Compound	Space group	System	Method	Result
CaHgO₂	R-3m	-	r2SCAN	net magnetization 0.00 μB/atom
La2MgO2Se2	P42/nmc	(103) surface	r2SCAN+rVV10	specific surface energy 0.92 J m-2
Y₂TaO₄(PO₄)	I-4m2	-	r2SCAN	shear modulus G 48 GPa; Young modulus 129 GPa
MoIn₃₂Sn₁₅Te₁₆	P-4	-	r2SCAN+rVV10	shear modulus G 15 GPa; Young modulus 40 GPa
YOBr	P4/nmm	-	PBE0	V/N 22.4 Å3/atom
TlBa2F7	R-3	-	r2SCAN	net magnetization 0.00 μB/atom
NiTeSe(0001) surface	P3m1	-	RPA, on RPBE's structures	ΔE_ads of OH at the RPA level 1.19 eV
RbTe₃(1 3 1) surface	Cmcm	-	r2SCAN+rVV10	electron work function 3.94 eV